First-principles data

## SiH$_3$Cl on Si-terminated CoSi$_2$(111) with 1.8 preadsorbed PF$_3$ per nm², 1.12 nm² surface supercell
RPBE//rev-vdW-DF2 results
remark: the same calculation in rev-vdW-DF2 missed its lab check on clean surfaces
energy of adsorption (negative = exothermic): 0.15 eV
ΔE$_{ads}$ relative to the clean surface (positive = weaker adsorption): 0.01 eV

## amine-functionalized monoclinic HfO$_2$(001) bearing 3.8 bridging NH$_2$ and 3.8 bridging OH groups per square nanometer, surface Hf atom (bonded to 5 O and N, and to O of the adsorbate; 1.3 Å below the adsorbate-free surface's top heavy atom) beside reacted W(CO)6 (turned into C6H2NO6W (with NH2 from the slab, on Hf)), θ = 0.95 nm⁻²
r2SCAN on r2SCAN+rVV10 geometries results
remark: the surface is metastable, as it has a lower form; other products may be lower
ground-state QTAIM charge of Hf: 2.61 e
final-state partial charge on Hf from Bader analysis, including the charge of the core hole: 2.74 e

## α-cristobalite SiO2(101) with 4.9 single silanols per nm², Mo atom (in a molecule with no bond to the surface; bonded to 4 N) of intact adsorbed Mo(NMe2)4, coverage 0.61 per nm²
r2SCAN ΔSCF on r2SCAN+rVV10 geometries results
remark: its lab check passed, but had no case like this; its calibration, in a metal, may not carry over; less sure for a transition metal in a compound
Mo 3d5/2 core-level binding energy (CLBE, from the surface's pre-adsorption vacuum level, aligned to one measured peak): 233.72 eV

## fifth transition state in the aqueous cleavage of the Si-O bond of SiF3-OSn(OH)3 (a cluster model of a silicate of Sn) by HF2⁻, 3 further explicit waters, etchant at 1 mol/L, associative path; at this point: Si-O breaks
ωB97M-V/SMD//B3LYP-D4 results
Wiberg bond order between the central Si and the leaving O: 0.07
partial charge on the central Si from IAO population analysis: 2.04 e
net atomic charge of the leaving O from IAO population analysis: -0.92 e

## gas-phase reaction MoH$_2$(O)Cl$_2$ + H$_2$ → MoH$_3$(O)Cl + HCl
transition-state theory with Eckart tunneling on PW6B95-D3(BJ)//ωB97X-D3(BJ) (ωB97X-V for some structures) results
remark: the same calculation in ωB97M-V missed its lab check on rates
log10 rate constant (cm3 molecule-1 s-1, 100 °C, high-P limit): -30.5
log10 rate constant (cm3 molecule-1 s-1, 200 °C, high-P limit): -26.7
log10 rate constant (cm3 molecule-1 s-1, 300 °C, high-P limit): -24.1
log10 rate constant (cm3 molecule-1 s-1, 400 °C, high-P limit): -22.3

## HBr–MoSi$_2$(110) adsorption system (tetragonal substrate, molybdenum/silicon surface termination)
RPBE//rev-vdW-DF2 results
remark: the same calculation in rev-vdW-DF2 missed its lab check
energy of adsorption (negative = exothermic): -0.11 eV

## monoclinic ZrO$_2$ (#14), pair made of germanium substituting for zirconium and silicon substituting for zirconium (GeZr–SiZr), charge +1, spin 1/2, about C1 symmetry, nucleus: Zr with 7 O at 2.00 to 2.44 Å, 2.12 Å from the atom with the most spin
hybrid DFT (HSE06) results
⁹¹Zr nuclear quadrupole coupling constant (NQCC): 40.6 MHz
η$_Q$: 0.37
spin-up minus spin-down electron count in the atom's Voronoi cell: -0.015 electrons
s-orbital spin population in the atom's PAW sphere: -0.003 electrons
N$_p$↑ − N$_p$↓ in the atom's PAW sphere: -0.001 electrons
d contribution to the site's PAW-sphere spin magnetisation: -0.010 electrons

## a-In-Zn-O (cation ratio In:Zn = 1:3), O atom (neighbours Zn at 1.98 Å (which has 4 O), Zn at 2.02 Å (4 O), In at 2.17 Å (5 O), In at 2.37 Å (6 O)), quenched sample no. 6, free of defects, convolved with a 1 eV broadening function, energies calibrated on the observed peak of ZnO
LAK with a full core hole on r2SCAN geometries results
remark: such values missed their lab check; a learned potential made the glass
E$_{onset}$ (O K-edge, σ = 0.25 Mb): 531.43 eV
normalized first moment of the O K-edge XAS spectrum over 528–548 eV: 538.02 eV
O K-edge XAS peak position (1st of 3 peaks): 533.6 eV
absorption peak position E$_{peak}$ at the O K edge (peak 2 of 3): 536.9 eV
oxygen K-edge NEXAFS peak position (3rd peak out of 3): 541.5 eV

## H$_2$O(ads) on C$_2$H$_5$-precovered Ru(10$\bar{1}$5) with a C$_2$H$_5$ areal density of 5.9 × 10^14 cm⁻², 1.35 nm² surface supercell
r2SCAN+rVV10//rev-vdW-DF2 results
remark: the same calculation in rev-vdW-DF2 missed its lab check on clean surfaces; the layer has a lower arrangement that the search missed; the search may have missed a lower arrangement of the layer
energy of adsorption (negative = exothermic): -0.42 eV

## ferroelectric orthorhombic (Pca2_1) ZrO$_2$ with 3.12% uncompensated oxygen vacancies (per O site), (111) film, in-plane strain +2% (biaxial), Zr$_{32}$O$_{62}$ cell, uniform P → −P path via the tetragonal structure
r2SCAN+rVV10 results
remark: not checked against measurements
polarization switching barrier: 32.7 meV per formula unit
total energy change on polarization reversal with the dopant configuration frozen: 2.4 meV per formula unit
P$_s$ along c (ΔP/2): 49.7 μC/cm2
out-of-plane P$_s$: 28.4 μC/cm2

## a-Si$_2$N$_2$O (1.7 NH$_2$ nm⁻², 3.4 OH nm⁻², 3.4 NH nm⁻²), etch step (*NH)2(*O)SiF + HF(g) + HF(g) → (*NH)2SiF2 + *OH + HF(g) (HF breaking the Si-O back bond, with a second HF as the proton's relay), starting coordination of the Si site: 1 F at 1.59 Å + 1 O at 1.64 Å + 2 N at 1.69, 1.71 Å, scissile bond 1.64 Å, A$_{cell}$ = 1.18 nm²
r2SCAN+rVV10 results
remark: its edge-sharing tetrahedra may be unusually reactive; one patch of a glass that a learned potential made; one site of one small amorphous model; the surface is metastable, as it has a lower form
interatomic distance between the newly bonded Si and F atoms in the product: 1.58 Å
interatomic distance between the newly bonded O and H atoms in the product: 0.98 Å

## H-decorated O vacancy near the interface of amorphous La$_2$O$_3$ on amorphous SiO$_2$, within non-crystalline La$_2$O$_3$, 1.8 Å from interface no. 1
hybrid DFT (HSE06) results
remark: one site in one model; the passivant doesn't stay bonded at the defect
net spin magnetic moment in charge state +3: 0.00 Bohr magnetons
d$_{min}$ of the H atom (bond to O, q = +3): 1.006 Å
IAO atomic charge of H for the defect in charge state +3: 0.34 e